Computed values

Compound & Symmetry & Case & Method & Remark & Computed E_gap [eV] \\
\hline
AgCuZn4 & C2/m & -4.5% biaxial strain in the (100) plane, other dimensions held & DFT-HSE06 & doubtful: it relaxed to a cell whose proportions differ from the given one's by over 8% & 0.00 \\
Pb2MgSe3 & Immm, orthorhombic & +2% biaxial strain in the (001) plane & EV93 & - & 1.10 \\
Ti3IrPdIn3 & P-6, hexagonal & - & DFT (LDA) & - & 0.00 \\
C22H32Se4 & P-1 & - & DD-PBE0 & - & 3.46 \\